Within GFN1-xTB (tight binding), Ge3Si (P3m1) (-3% (0001) biaxial strain) is found to have a mean atomic volume of 22.7 Å³/atom.